compound, system, functional, remark, result
F interstitial in amorphous In-Zn-O (In:Zn = 1:2), "fluoride when the charge is -1, F bridging Zn, Zn and In at 2.13, 2.14 and 2.49 Å respectively, Fermi level at the CB minimum, μ_F taken from ½F2", DD-PBE0, a learned potential made the glass; not checked against measurements; one site in one model, "E_form, charge state -1 -3.58 eV"
CHCHCHO/Cu(111) adsorption system, -, rev-vdW-DF2, this method missed its lab check, "ΔEf (vs. CH4(g), H2O(g), H2(g)) 4.52 eV"
Mo((CH3)3CN)2(N(CH3)2) adsorbed on Si-terminated Mo3Si(110), -, r2SCAN+rVV10//rev-vdW-DF2, the same calculation in rev-vdW-DF2 missed its lab check, "ΔE_form (ref. Mo(s), CH4(g), NH3(g), H2(g)) 6.59 eV"
CCO adsorbed on Mo(321), -, rev-vdW-DF2, this method missed its lab check, "ΔEf (vs. CH4(g), H2O(g), H2(g)) 1.48 eV"
adsorbed Rh(C2H5)(PF3)2 on Al/Rh-terminated RhAl(110), -, optB88-vdW//rev-vdW-DF2, the same calculation in rev-vdW-DF2 missed its lab check, "ΔE_form, energy zero set by solid Rh and CH4, HF, PH3 and H2 gases -4.05 eV"
interstitial F in amorphous In-Ga-Zn oxide (In:Ga:Zn = 3:1:2), "at a site where it rests at charge -1 as a fluoride ion, with F bonded to In at 2.26 Å, In at 2.27 Å, In at 2.48 Å, Fermi level at the conduction band minimum, against ½F2", HSE06 (relaxed in HSE06), a learned potential made the glass; not checked against measurements; one site in one model; includes a lasting rearrangement of the glass, "E_form, charge state -1 -2.73 eV"
O vacancy near the a-HfO2/monolayer-WSe2 interface, "1.5 Å from interface 2 on the amorphous HfO2 side, site bound to 3 Hf, Fermi energy at the valence band edge of the WSe2 monolayer, chemical potential from molecular O2", HISS, one site in one model; not checked against measurements, E_form(q = +1) 4.80 eV; E_form(q = 0) 6.77 eV
interstitial O in amorphous In-Ga-Zn oxide (In:Ga:Zn = 10:1:1), "at a site where it rests at charge 0 as a peroxide ion, with O bonded to In at 2.23 Å, In at 2.25 Å, and O bonded to Zn at 1.97 Å, In at 2.26 Å, In at 2.41 Å, Fermi level at the conduction band minimum, against ½O2", HSE06 (relaxed in HSE06), "a learned potential made the glass; not checked against measurements, and a related check on crystals missed; one site in one model", "E_form, charge state 0 0.94 eV; E_form, charge state -1 0.75 eV; E_form, charge state -2 0.10 eV"